{"formula": "fcc Rh Σ11 (113)[1-10] symmetric tilt grain boundary containing Pd solute", "case": "Γ = 1/0.84 atoms/nm²", "xc": "r2SCAN", "remark": "not checked against measurements", "free-surface segregation energy from a substitutional site in bulk Rh (negative if bound) (solute at its most stable site on either fracture surface) [eV]": -0.65}